{"compound": "Zr3SnS", "space_group": "Pnma", "method": "DFT (r2SCAN)", "L* (CIELAB colour)": 77, "redness (a*)": 3, "yellowness (b*)": 2, "CIE 1976 a,b chroma": 3}
{"compound": "Ca2YMg3", "space_group": "P4/mmm", "method": "DFT (r2SCAN)", "ρλ product along the least favorable axis [×10⁻¹⁶ Ω m²]": 15.4, "current spin polarisation P [%]": -4}
{"compound": "V3Mo2Cr2", "space_group": "C2/m", "method": "DFT (r2SCAN)", "ρλ product along the least favorable axis [×10⁻¹⁶ Ω m²]": 16.8}
{"compound": "Tl2S", "space_group": "P31m", "method": "r²SCAN+rVV10", "m* of holes parallel to the (001) plane [mₑ]": 0.91, "hole eff. mass (c direction) [mₑ]": 0.43}
{"compound": "Tl3Mg2VF9", "space_group": "P-3m1", "method": "r²SCAN+U", "E_form [eV/atom]": -2.9}
{"compound": "ScHf3Ir12", "space_group": "P4/mmm", "method": "DFT (r2SCAN)", "unscreened free-electron (Drude) plasma energy [eV]": 5.66, "minimum principal-axis bare plasma energy ħω_p,min [eV]": 5.36, "ħω of the lowest plasmon [eV]": 13.94, "negative of the ratio of the real to the imaginary part of the permittivity at 633 nm": 0.01, "solar absorptance of an opaque sample [%]": 38, "daylight transmittance of a 10 nm film [%]": 23}
{"compound": "Ga2P3O9F3", "space_group": "P63/m", "method": "r²SCAN shifted to the HSE06 gap", "energy at which direct absorption first reaches 1 per micrometre [eV]": 7.94, "calculated excess of the optical onset over the energy gap [eV]": 0.77, "energy at which direct absorption first reaches 10 per micrometre [eV]": 8.52, "coefficient of direct absorption for 589 nm light [per μm]": 0.00, "ideal solar conversion efficiency of a 0.5 micron thick PV cell without phonon-assisted absorption [%]": 0.0}
{"compound": "Bi12CoO20 sillenite", "method": "hybrid DFT (HSE06)", "calculated bandgap energy [eV]": 2.3}
{"compound": "C4H4CoN2O6V2", "space_group": "C2/c", "method": "r²SCAN+rVV10", "electron DOS effective mass [mₑ]": 7.3, "effective density of states in the conduction band at 300 K [per cm³]": 4.9e+20, "CB1–CB2 separation within the CBM spin channel [eV]": 0.21, "effective mass of a hole (m*_h) [mₑ]": 7.4, "hole density-of-states effective mass [mₑ]": 7.2, "effective DOS N_v (T = 300 K) [per cm³]": 4.8e+20}
{"compound": "Cs2GeP4O13", "space_group": "P-1", "method": "r²SCAN shifted to the HSE06 gap", "zero-frequency electronic refractive index": 1.59, "electronic dielectric constant": 2.52, "n(589 nm)": 1.60, "birefringence Δn at long wavelengths": 0.022, "Δn(589 nm)": 0.023, "Abbe number": 76}
{"compound": "MgIrZnSi", "space_group": "P63mc", "method": "DFT (r2SCAN)", "average Bader volume of Mg [Å³]": 5.5, "average Bader volume of Ir [Å³]": 27.7, "average Bader volume of Zn [Å³]": 15.2, "average Bader volume of Si [Å³]": 13.5}
{"compound": "Ca2PbSnTe4", "space_group": "P4/mmm", "method": "r²SCAN+rVV10", "V_zz(Sn) [×10²¹ V/m²]": 0.94, "η_Q(Sn)": 0.00}